Calculated properties

Q: What does DFT (PBEsol) give for AgAlGa3 (P63mc)?
A: The unit cell dimension a is 2.966 Å, the cell length c is 22.08 Å, the crystallographic density Dx is 6.793 g/cm³, the average nearest-neighbor distance ⟨dNN⟩ is 2.781 Å and the minimum nearest-neighbour distance is 2.768 Å.

Task: estimate the r2SCAN meta-GGA result for the (1 1 0) CuIn2Pd3 surface (P4/mmm) (film 6.9 angstroms in thickness).
Answer: work function Φ 4.64 eV